DFT results

[LDA] Pb3SnS2Se2 (R-3m): ΔEf = -0.5 eV atom⁻¹
[SOGGA] HfZr₃N₄ (Pm3̄m): ΔEf = -2.0 eV atom⁻¹
[r²SCAN] Pb₄CdTe₃Se₂ (C2/m): ΔEf = -0.5 eV atom⁻¹
[PBEsol] CaLa₂AlO (P4/mmm): ΔEf = -1.3 eV atom⁻¹